cubic C (carbon) (space group Fd-3m), in tension along [111], other stresses relaxed; DFT-r2SCAN; ε$_{trans}$ (⊥ load, ⊥ [1-10]) at ε$_{axial}$ = +13.8%: -0.5 %; ε$_{trans}$ (⊥ load, ⊥ [1-10]) at ε$_{axial}$ = +15%: -0.7 %
cubic GaAs (gallium(III) arsenide) (space group F-43m), in tension along [221], other stresses relaxed; DFT-r2SCAN; ε$_{trans}$ (⊥ load, ⊥ [1-10]) at ε$_{axial}$ = +1%: -0.3 %; ε$_{trans}$ (⊥ load, ⊥ [1-10]) at ε$_{axial}$ = +2.5%: -0.8 %; ε$_{trans}$ (⊥ load, ⊥ [1-10]) at ε$_{axial}$ = +5%: -1.6 %; ε$_{trans}$ (⊥ load, ⊥ [1-10]) at ε$_{axial}$ = +7.5%: -2.3 %; ε$_{trans}$ (⊥ load, ⊥ [1-10]) at ε$_{axial}$ = +10%: -3.1 %; ε$_{trans}$ (⊥ load, ⊥ [1-10]) at ε$_{axial}$ = +12.5%: -3.9 %
cubic NbN (niobium mononitride) (space group Fm-3m), in tension along [111], other stresses relaxed; DFT-r2SCAN (remark: in r2SCAN the structure is unstable, or nearly so, even before it's strained); ε$_{trans}$ (⊥ load, ⊥ [1-10]) at ε$_{axial}$ = +45%: -8.7 %; ε$_{trans}$ (⊥ load, ⊥ [1-10]) at ε$_{axial}$ = +47.5%: -8.8 %; ε$_{trans}$ (⊥ load, ⊥ [1-10]) at ε$_{axial}$ = +50%: -9.0 %; ε$_{trans}$ (⊥ load, ⊥ [1-10]) at ε$_{axial}$ = +52.5%: -9.1 %; ε$_{trans}$ (⊥ load, ⊥ [1-10]) at ε$_{axial}$ = +55%: -9.2 %; ε$_{trans}$ (⊥ load, ⊥ [1-10]) at ε$_{axial}$ = +57.5%: -9.2 %
cubic CoSi$_{2}$ (cobalt disilicide) (space group Fm-3m), fluorite-type structure, under a constant hydrostatic pressure of 4 GPa, in tension along [111], other stresses relaxed, stress and strain counted from the hydrostatic state; DFT-r2SCAN (remark: the structure may change to another form before the highest stress); ε$_{trans}$ (⊥ load, ⊥ [1-10]) at ε$_{axial}$ = +22.5%: -5.3 %
cubic Mo (molybdenum) (space group Im-3m), in tension along [110], other stresses relaxed; DFT-r2SCAN (remark: past the first instability in r2SCAN); transverse strain along [001] at 22.5% tensile strain: -3.0 %; transverse strain along [001] at 25% tensile strain: -3.2 %; transverse strain along [001] at 27.5% tensile strain: -3.4 %; transverse strain along [001] at 30% tensile strain: -3.8 %; transverse strain along [001] at 32.5% tensile strain: -4.1 %; transverse strain along [001] at 35% tensile strain: -4.4 %
Ir (space group Fm-3m), in compression along [111], other stresses relaxed; DFT-r2SCAN (remark: past the first instability in r2SCAN); lateral strain ε$_{lat}$ parallel to [1-10] at 10% axial shortening: 3.3 %; lateral strain ε$_{lat}$ parallel to [1-10] at 12% axial shortening: 4.5 %; lateral strain ε$_{lat}$ parallel to [1-10] at 14% axial shortening: 6.2 %; lateral strain ε$_{lat}$ parallel to [1-10] at 14.5% axial shortening: 6.7 %; lateral strain ε$_{lat}$ parallel to [1-10] at 16% axial shortening: 8.3 %; lateral strain ε$_{lat}$ parallel to [1-10] at 18% axial shortening: 14.1 %
AlN (space group P63mc), ordered alloy with Y on 1 of 4 Al sites, wurtzite structure, neutral Al3YN4 cell of symmetry P3m1, Y fills whole (0001) planes, in tension along [0001], other stresses relaxed; DFT-r2SCAN; ε$_{trans}$ (⊥ load, ⊥ [2-1-10]) at ε$_{axial}$ = +15%: -1.9 %; ε$_{trans}$ (⊥ load, ⊥ [2-1-10]) at ε$_{axial}$ = +16.2%: -1.9 %; ε$_{trans}$ (⊥ load, ⊥ [2-1-10]) at ε$_{axial}$ = +17.5%: -1.6 %
Si (silicon) (space group Fd-3m), ordered alloy with Mg substituting for 1 of 16 Si atoms, neutral Si15Mg cell of symmetry F-43m, in tension along [111], other stresses relaxed; DFT-r2SCAN; ε$_{trans}$ (⊥ load, ⊥ [1-10]) at ε$_{axial}$ = +1%: -0.3 %; ε$_{trans}$ (⊥ load, ⊥ [1-10]) at ε$_{axial}$ = +2.5%: -0.8 %; ε$_{trans}$ (⊥ load, ⊥ [1-10]) at ε$_{axial}$ = +5%: -1.5 %; ε$_{trans}$ (⊥ load, ⊥ [1-10]) at ε$_{axial}$ = +7.5%: -2.0 %; ε$_{trans}$ (⊥ load, ⊥ [1-10]) at ε$_{axial}$ = +10%: -2.4 %; ε$_{trans}$ (⊥ load, ⊥ [1-10]) at ε$_{axial}$ = +12.5%: -2.7 %
NiAl (space group Pm-3m), under a constant hydrostatic pressure of 8 GPa, in tension along [100], other stresses relaxed, stress and strain counted from the hydrostatic state; DFT-r2SCAN (remark: past the first instability in r2SCAN); ε$_{trans}$ (⊥ load, ⊥ [010]) at ε$_{axial}$ = +70%: -12.7 %
SiO2 (space group P3121), α-quartz structure, in tension along [10-11], other stresses relaxed; DFT-r2SCAN (remark: the indices depend on the axes' setting, which may be turned 180° about c from the usual one); ε$_{trans}$ (⊥ load, ⊥ [-12-10]) at ε$_{axial}$ = +27.5%: -7.5 %; ε$_{trans}$ (⊥ load, ⊥ [-12-10]) at ε$_{axial}$ = +30%: -7.9 %; ε$_{trans}$ (⊥ load, ⊥ [-12-10]) at ε$_{axial}$ = +32.5%: -8.2 %; ε$_{trans}$ (⊥ load, ⊥ [-12-10]) at ε$_{axial}$ = +35%: -8.6 %; ε$_{trans}$ (⊥ load, ⊥ [-12-10]) at ε$_{axial}$ = +37.5%: -8.6 %
cubic PtAl$_{2}$ (platinum dialuminide) (space group Fm-3m), fluorite-type structure, in tension along [100], other stresses relaxed; DFT-r2SCAN; ε$_{trans}$ (⊥ load, ⊥ [010]) at ε$_{axial}$ = +1%: -0.4 %; ε$_{trans}$ (⊥ load, ⊥ [010]) at ε$_{axial}$ = +2.5%: -1.0 %; ε$_{trans}$ (⊥ load, ⊥ [010]) at ε$_{axial}$ = +5%: -1.9 %; ε$_{trans}$ (⊥ load, ⊥ [010]) at ε$_{axial}$ = +7.5%: -2.8 %
hexagonal Ru (ruthenium metal) (space group P6$_{3}$/mmc), in compression along [0001], other stresses relaxed; DFT-r2SCAN; lateral strain ε$_{lat}$ normal to the plane containing the load axis and [2-1-10] at 12% longitudinal compressive strain: 5.3 %; lateral strain ε$_{lat}$ normal to the plane containing the load axis and [2-1-10] at 14% longitudinal compressive strain: 7.0 %; lateral strain ε$_{lat}$ normal to the plane containing the load axis and [2-1-10] at 16% longitudinal compressive strain: 9.1 %; lateral strain ε$_{lat}$ normal to the plane containing the load axis and [2-1-10] at 18% longitudinal compressive strain: 12.3 %